crystal & space group & system & functional & remark & result \\
\hline
Zn_2 on clean TiC(100) & - & most stable structure that is 3D or stands on the surface & r²SCAN+rVV10 & - & minimum Zn-Zn interatomic distance in the cluster 2.46 angstrom; nearest-neighbour distance to surface C 1.95 angstrom; Bader net charge on the supported cluster (positive = electron-deficient) 0.37 e; Hirshfeld-partitioned net spin moment on the supported cluster 0.8 Bohr magnetons; adhesion energy relative to the free cluster frozen in its supported geometry (positive = bound) 1.29 eV \\
PtAl & P213 & free-standing 0.73 nm thick (100) film, 6 atomic layers, both faces Al/Pt-terminated and cut 0.92 Å above the next Al/Pt layer, with 4.2 F atoms/nm² adsorbed in an ordered layer on the top face, 300 K, current along the less conductive in-plane <100> axis & DFT-r2SCAN & not checked against measurements & Sharvin conductance per unit width 3.46 G₀/nm; ballistic conductance per unit cross-sectional area 0.366 ×10¹⁵ S/m²; conductance per unit cross section relative to bulk in the ballistic limit 1.81; (σ/τ)/(σ/τ)_bulk at equal constant τ 1.60; ballistic conductance ratio G/G$_{clean}$ (same crystallographic direction) 0.788 \\
thermal ALD cycle Ru(Me-amd)2(CO)$_2$ / purge / O$_3$ / purge for Ru on Ru(10$\bar{1}$1) & - & doses: 10 Pa for 2 s then 100 Pa for 10 s, with 5 s purges, Me-amd: N,N'-dimethylacetamidinate & a mean-field microkinetic model on optB88-vdW//rev-vdW-DF2 (worse than guessing on published processes) & this model missed its lab check; the precursor already loosens a ligand as it lands; the model has no sink for the precursor's carbon, so any that stays limits growth; saturation is unsure, as dense layers rebuild the surface & onset temperature of the ALD window in a scan from 50 to 400 °C 225 °C \\
periclase (MgO) & - & migration of the cobalt interstitial, path: the lowest for long-range travel, charge +1 & DFT-r2SCAN & a rival form or path lies close; the supercell may bias an open shell's anisotropy; not checked against measurements & strain derivative of the migration barrier for biaxial strain in the (001) plane (tensile positive), minimum over orientations -227 meV/%; strain derivative of the migration barrier for biaxial strain in the (001) plane (tensile positive), maximum over orientations 98 meV/%; minimum strain derivative of the migration barrier over orientations, uniaxial stress along [110] (tensile strain positive) -151 meV/%; largest (most positive) strain coefficient of the migration energy among orientations, under uniaxial tension along [110] 72 meV/% \\
dissociation of adsorbed O$_2$ into 2 adsorbed O atoms on Ir(111) at a Cl precoverage of 7.8 nm⁻² & - & surface cell area 1.03 nm² & rev-vdW-DF2 & this method missed its lab check on clean surfaces' barriers; the layer rearranges into a higher form than its reference, and a lower one may exist; the search may have missed a lower arrangement of the layer & reaction barrier measured from the adsorbed reactant 0.14 eV; reverse barrier height, E$_b$,rev, from products at infinite separation on the surface 1.38 eV; change in transition-state energy from the clean surface, with both energies relative to the gas 0.68 eV \\
amorphous GaZnO_x (Ga/Zn = 5/1) & - & O vacancy with two H 3.8 and 4.0 Å away (charge +1; as unbonded H and H on metal; the missing O was bonded to 3 Ga; the metals nearest to the vacant site are Ga at 1.7 Å, Ga at 2.1 Å, Ga at 2.5 Å, Ga at 3.0 Å and Ga at 3.4 Å) & DFT-HSE06 & not checked against measurements; a learned potential made the glass & energy above the average of the two neighbouring charge states (positive values indicate a form that is never stable) 2.26 eV \\
zinc-blende GaP & F-43m & Si on P's site, in its lowest form at each charge & DD-r²SCAN & not checked against measurements & triply degenerate eigenvalue of the elastic dipole tensor (q = -1, E$_F$ = E$_v$, > 0 for dilatation of the crystal) 2.2 eV \\
monoclinic HfO$_2$ & P2$_1$/c, No. 14 & osmium substitutional on hafnium (Os$_\text{Hf}$), charge -3, spin 1/2, about C1 symmetry, nucleus: O with 1 Os at 2.01 Å and 3 Hf at 2.07 to 2.22 Å, 2.01 Å from the atom with the most spin & DFT-HSE06 & this charge is never the stable one & smallest-magnitude principal value of the ¹⁷O hyperfine tensor 6.57 MHz; ¹⁷O principal hyperfine coupling constant (middle by magnitude) 8.70 MHz; ¹⁷O HFC principal value A$_{ii}$ (greatest in magnitude) -14.3 MHz; core contribution to the ¹⁷O Fermi contact term 4.68 MHz \\
HCOOH* → CHOH* + O* on Rh(111) already carrying 3.0 × 10¹⁴ CH$_2$CHCH$_2$/cm² & - & surface cell area 1.01 nm² & harmonic transition-state theory on optB88-vdW//rev-vdW-DF2 & the same calculation in rev-vdW-DF2 missed its lab check on clean surfaces' barriers & log10 k$_{fwd}$ (s⁻¹) at 200 °C 2.3; log10 k$_{fwd}$ (s⁻¹) at 300 °C 4.0; log10 k$_{fwd}$ (s⁻¹) at 400 °C 5.2 \\
interstitial C at the coincidence interface of NiAl(110) with N-terminated wurtzite AlN(000-1) & - & one solute atom per 0.93 nm², matched at 8:11 surface cells, rotated by 12.4°, AlN strained by 3.7% and -2.7% & DFT-r2SCAN & this method missed its lab check; an idealized interface, with no sites tried inside the AlN; the conductor would break within itself first; includes a transfer of charge that parted faces wouldn't have & Rice-Wang strengthening energy per solute atom (positive = strengthening, negative = embrittling), solute remaining on the AlN surface -2.73 eV; ΔW$_{sep}$ (solute on the AlN fracture surface) -0.47 J m⁻² \\
hydroxylated m-ZrO$_2$($\bar{1}$11) slab with 4.5 bridge-bonded OH per nm² of surface & - & O atom (bonded to C, and to Zr of the surface) of intact adsorbed butanal, coverage = 0.75/nm2 & r²SCAN ΔSCF on r²SCAN+rVV10 geometries & its lab check passed, but had no case like this; a bond of the surface opens & E$_B$(O 1s) (adsorbate-free surface E$_{vac}$ = 0, calibrated to one experimental line) 535.40 eV; oxygen 1s core-electron binding energy shift (ΔCEBE) from the same level in the substrate 0.74 eV; initial-state O 1s chemical shift referenced to the substrate signal -0.11 eV; O 1s final-state shift vs. the substrate line 0.85 eV \\
Pt$_2$Si & I4/mmm, No. 139 & isolated 1.65 nm thick (101) slab, 15 atomic layers thick, terminated on each side by Pt 0.82 Å above the next Si plane before relaxation, current in the [1$\bar{1}$$\bar{1}$] direction at 300 K & PBEsol on rescaled r²SCAN geometries & not checked against measurements & width-normalised ballistic conductance for a chemical potential shift of -0.2 eV 10.8 G₀/nm; width-normalised ballistic conductance for a chemical potential shift of -0.1 eV 10.8 G₀/nm; width-normalised ballistic conductance for a chemical potential shift of +0.1 eV 10.8 G₀/nm; width-normalised ballistic conductance for a chemical potential shift of +0.2 eV 10.3 G₀/nm \\
unsupported (001) nanosheet comprising 6 cationic layers of m-ZrO$_2$ (P21/c) & - & (2×1) surface supercell, unpassivated, 1 Al_Zr + 1 F_O per 54 Å², dopants in the subsurface (second) cation layer & PBEsol on r²SCAN+rVV10 geometries & the same calculation in r2SCAN+rVV10 missed its lab check & energy of segregation from the centre of the film (negative if exothermic) -0.520 eV per Al \\
vacancy-compensated Er-doped Pca2₁ HfO$_2$, Er on 6.25% of cation sites and vacancies on 1.56% of O sites & - & +2% biaxially strained (001) film, disorder represented by a single Hf$_{30}$Er$_2$O$_{63}$ SQS, concerted polarization flip via Pbcm as the oxygens pass between cations from one side of their plane to the other & r²SCAN+rVV10 & 4f levels left out & average volume per cation in the transition-state structure 33.30 Å^3; calculated E$_{gap}$ (at the transition state) 3.5 eV \\
(2×1) dimer reconstruction of silicon (100) bearing one chemisorbed hydrogen atom on each dimer atom & - & reaction Si-H* + AlMeCl2 → Si-AlCl2* + CH4 (ligand exchange on a hydrogen-ended surface), 1.18 nm² supercell & rev-vdW-DF2//r²SCAN+rVV10 & not checked against measurements & adsorption energy prior to reaction (negative values indicate binding) -0.66 eV; overall reaction energy ΔE (isolated reactants → isolated products) -0.65 eV; E(adsorbed products before desorption) − E(separated reactants) -0.80 eV; volatile by-product desorption energy 0.15 eV \\
cubic La$_2$O$_3$ & - & bromine substitutional on oxygen (Br$_\text{O}$) & DFT-r2SCAN & - & d$_{min}$(Br–La), q = +1 2.81 angstrom; bromine displacement from the lattice site in the +1 charge state 0.62 angstrom \\
decomposition of adsorbed Ru(CH$_3$C(CH)C(CH$_2$)CH$_3$)(CO)$_3$ to adsorbed Ru(CO)$_3$ and CH$_3$C(CH)C(CH$_2$)CH$_3$ species on the Al/Ru-terminated (110) surface of RuAl & - & - & harmonic transition-state theory on RPBE//rev-vdW-DF2 & the barrier may be far too high, as the path may not begin at the reactant's lowest pose & log10 k$_{fwd}$ (s⁻¹) at 200 °C 7.5; log10 k$_{fwd}$ (s⁻¹) at 300 °C 8.7; log10 k$_{fwd}$ (s⁻¹) at 400 °C 9.5; lg(k$_{rev}$/s⁻¹) at 300 °C, site-normalised, unit coverages 7.2 \\
aqueous cleavage of the Si-H bond of Si-H on the dimer of a nine-atom cage cut from Si(100) and capped with H (a cluster model of silicon) by NH2O⁻ & - & 3 additional explicit water molecules, 1 M etchant, associative mechanism & ωB97M-V/SMD//B3LYP-D4 & this method missed its lab check & electronic part (gas phase) of the Gibbs activation barrier at 25 °C -21.9 kJ/mol; continuum solvation correction ΔΔG_solv to the free-energy barrier at 25 °C 59.9 kJ/mol; ZPE contribution to ΔG‡ at 25 °C -12.3 kJ/mol; thermal enthalpy term ΔH‡_therm of the Gibbs energy of activation at 25 °C 4.3 kJ/mol; entropic contribution (−TΔS‡) to the Gibbs free energy of activation at 25 °C 45.1 kJ/mol \\
ZnMgSe$_2$ & P$\bar{4}$m2, No. 115 & molybdenum substitutional on magnesium (Mo$_\text{Mg}$), alloy with an ordered atomic arrangement & r²SCAN+rVV10 with HSE06 band edges & such peaks were too low in GaN & free-to-bound emission peak (radiative electron capture, initial q = +2) 1.32 eV \\
amorphous 2:3:1 indium-gallium-zinc oxide & - & Ga atom (bonded to 4 O; 3.89 Å from the defect) at an O vacancy holding one H (charge +1; as H on metal; the missing O was bonded to 2 In, 1 Ga and 1 Zn; nearest metals Ga at 2.1 Å, In at 2.2 Å, Zn at 2.3 Å, In at 2.9 Å and Ga at 3.5 Å) & HSE06 on r²SCAN geometries & such values missed their lab check; a learned potential made the glass & ⁷¹Ga quadrupole coupling C_Q (eQV_zz/h) 11.2 MHz \\
Mg_Si in tetragonal MoSi$_2$(110) (Mo/Si termination, site depth 4.5 Å) & - & - & rev-vdW-DF2 & - & perpendicular height of magnesium measured from the outermost atoms of the clean surface -4.53 angstrom; off-site displacement of Mg 0.05 angstrom; minimum Mg–Si interatomic distance 2.61 angstrom; minimum Mg–Mo interatomic distance 2.68 angstrom; QTAIM charge of Mg 1.48 e; Δr$_{max}$ (host atoms) 0.12 angstrom \\
WC & P$\bar{6}$m2, No. 187 & migration of the boron interstitial, kick-out path (B onto the C site, C ejected), top saddle of the three-dimensional diffusion network, B bonded to 2 C and 2 W & DFT-r2SCAN & - & lower vibrational energy ħω of B perpendicular to the migration path (host atoms fixed) 83 meV; upper local-mode energy ħω_⊥ of boron transverse to the path (frozen host) 155 meV \\
bare In$_{0.5}$Ga$_{0.5}$As (110) substrate & - & Br atom (bonded to In of the surface) of reacted HBr (split into Br (on In) and H (on As)), coverage = 0.69/nm2 & r²SCAN ΔSCF on r²SCAN+rVV10 geometries & not checked against measurements; the alloy is an ordered stand-in; other products may be lower & Br 3d5/2 BE shift (reference: Br attached to H in HBr vapor) -4.50 eV; initial-state contribution to the bromine 3d5/2 chemical shift from bromine bonded to hydrogen in HBr vapour -1.51 eV; final-state contribution to the Br 3d5/2 core-level shift relative to Br bonded to H in gas-phase HBr -2.99 eV \\
W(110)–amorphous Al$_2$O$_3$–W(110) junction with O added at an areal density of 6.2 nm⁻² & - & O atom (bonded to 2 Al at 1.84 to 1.88 Å and 2 W at 2.14 to 2.23 Å; 2.8 Å from the defect's centre; 1.7 Å into the amorphous Al2O3 from the electrode's outer plane) at H on O's site (1.5 Å into the amorphous Al2O3 from the electrode's outer plane) in a stack & PBEsol ΔSCF on r²SCAN geometries & atoms' shifts narrowly missed their lab check; one small model of the interface; the stack has a lower, rebuilt form; includes a wider rearrangement of the stack; atoms move off their sites; the oxide's binding energies are probably too high & Fermi-level-referenced O 1s binding energy (calibrated with one measured line) 531.64 eV \\
amorphous In-Ga-Zn oxide (In:Ga:Zn = 2:1:2) & - & H atom (neighbours Zn at 1.87 Å (which has 3 O), In at 1.97 Å (5 O), In at 2.18 Å (4 O); nearest O at 2.71 and 2.73 Å) at an O vacancy holding one H (charge +1; as H on metal; the missing O was bonded to 2 In and 1 Zn; nearest metals In at 2.0 Å, Zn at 2.1 Å, In at 2.1 Å, Zn at 2.9 Å and Ga at 3.6 Å) & HSE06 on r²SCAN geometries & such values missed their lab check, which had only other elements; a learned potential made the glass; the sign means little, as η is near 1 & nuclear quadrupole coupling constant C_Q of ²H -0.035 MHz; EFG asymmetry parameter η 0.97 \\
gaseous NbO(OH)(OiPr)2⁺ & - & doublet, cation of: hydroxodiisopropoxooxoniobium & ωB97X-D3(BJ) & - & zero-point energy E$_{ZP}$ 5.766 eV \\
amorphous Al$_2$O$_3$/amorphous InGaZnO$_4$ heterostructure & - & Ga atom (bonded to 3 O at 1.80 to 1.82 Å and 1 S at 2.25 Å; bonded to the added S; 1.0 Å into the amorphous InGaZnO4 from the interface) at an O vacancy with added S (charge 0; 1.6 Å into the amorphous InGaZnO4 from the interface) in a stack & HSE06 ΔSCF & atoms' shifts narrowly missed their lab check; one small model of the interface & Ga 2p core-level shift relative to the same atom in the defect-free structure 0.41 eV \\
amorphous In-Ga oxide (In:Ga = 1:1) & - & O atom (bonded to 2 In and 1 Ga at 1.84 to 2.24 Å), defect-free, quenched sample 6 & r²SCAN with semicore states & such values missed their lab check; a learned potential made the glass & ¹⁷O C_Q 4.56 MHz \\
the aqueous cleavage of the Si-N bond of Si(NH2)(OH)2-NH2 (a cluster model of silicon nitride) by HF with HCl & - & 3 further explicit waters, etchant at 1 mol/L, its parts already together, associative path & ωB97M-V/C-PCM//B3LYP-D4 & this method missed its lab check & Gibbs free energy of the reactant complex relative to the separated reactants at 25 °C -44.0 kJ/mol; Gibbs energy of activation for TS1 measured from the separated reactants (Si-F formation and H transfer, 25 °C) -19.9 kJ/mol; ΔG for forming the first intermediate, an adduct, from the separate reactants at 25 °C -62.6 kJ/mol; ΔG(TS2, 2 H transfers) vs. separated reactants at 25 °C -55.4 kJ/mol; ΔG of the second intermediate vs. separated reactants (adduct, 25 °C) -61.8 kJ/mol; free energy of the third transition state (3 hydrogen transfers) relative to the isolated reactants at 25 °C -55.3 kJ/mol \\
ZrHfO$_4$ & Pc, No. 7 & vacancy–tantalum defect pair (V$_\text{Zr}$–Ta$_\text{Hf}$), atomically ordered alloy, global-minimum geometry for each charge state q & DFT-HSE06 & not checked against measurements & minimum eigenvalue of the elastic dipole tensor P(q = -1), electron chemical potential at the VBM (positive for a defect that expands the host) -6.2 eV; P$_2$ (principal elastic dipole components ordered P$_1$ ≤ P$_2$ ≤ P$_3$, positive = expansive), q = -1, E$_F$ = E$_{VBM}$ 0.3 eV; maximum eigenvalue of the elastic dipole tensor P$_{ij}$ for q = -1 and E$_F$ = E$_{VBM}$ (positive = expansive) 11.8 eV \\
interstitial O atom in the vicinity of the a-ZrO$_2$/a-SiO$_2$ interface & - & depth of 0.6 Å in amorphous ZrO$_2$ from interface 1, 2 O neighbor(s) in charge state +2, 2 Si and 1 Zr neighbor(s) in charge state -2 & TASK & one site in one model; a metastable level in HSE06; the defect moves or rebonds away from this site; the same calculation in HSE06 missed its lab check & thermodynamic transition level ε(+1/0) relative to the valence band maximum of amorphous ZrO$_2$ 0.83 eV \\
amorphous SiO$_2$ surface with an OH density of 4.1 nm⁻² & - & reaction O-H* + O-PCl2* → (O)2PCl* + HCl (later ligand exchange; following O-H* + PCl3 → O-PCl2* + HCl; the grafted P is bonded to one O of the surface), 1.45 nm² surface cell & ωB97M-V//r²SCAN+rVV10 & not checked against measurements; one patch of a glass that a learned potential made & ΔE to the non-interacting products (reaction energy) 0.26 eV; reaction energy including product desorption, at the best site found 0.20 eV; ΔE$_r$ to the adsorbed product state, prior to desorption -0.05 eV; energy of desorption of the gaseous product 0.32 eV \\